Calculated properties

* Co2NiRu5 (space group I4/mmm): WC density of states within about 0.2 eV of the Fermi level 1.325 states/eV per atom, spin polarisation near the Fermi level 1.26 %, largest spin moment on one atom 0.759 μB
* LaTi2AlC (space group P4/mmm): r2SCAN+SOC (remark: doubtful: the cells may be in different spin or electronic states, so their differences needn't come from the stated change) density of states within about 0.2 eV of the Fermi level 0.972 states/eV per atom
* YNiHgSn2 (space group I-4m2): SOGGA density of states within about 0.2 eV of the Fermi level 0.313 states/eV per atom
* Sr2IrBiO6 (space group P-1): r2SCAN (remark: not the ground state; doubtful) density of states within about 0.2 eV of the Fermi level 0.316 states/eV per atom, spin polarisation near the Fermi level -97.50 %, shear modulus (Hill average) 36.20 GPa, Young's modulus (Hill average) 99.58 GPa, largest spin moment on one atom 0.976 μB, Poisson's ratio (Hill average) 0.375
* Hf3MoC4 (space group Pm-3m): HSE06 density of states within about 0.2 eV of the Fermi level 0.238 states/eV per atom
* In2NAs (space group P3m1), +3% (10-10) biaxial strain, out-of-plane dimension fixed: LDA density of states within about 0.2 eV of the Fermi level 0.210 states/eV per atom, mean Fermi velocity 3.363 10⁵ m/s, energy relative to the unstrained cell 21.18 meV/atom, mean in-plane stress, positive in tension 4.980 GPa
* GdSnN (space group P4/nmm), at 0.5 GPa: mBEEF density of states within about 0.2 eV of the Fermi level 0.435 states/eV per atom, spin polarisation near the Fermi level 19.91 %, largest spin moment on one atom 6.808 μB
* TaFe4Pd (space group F-43m): OFR2 density of states within about 0.2 eV of the Fermi level 0.958 states/eV per atom, spin polarisation near the Fermi level -43.46 %, largest spin moment on one atom 1.921 μB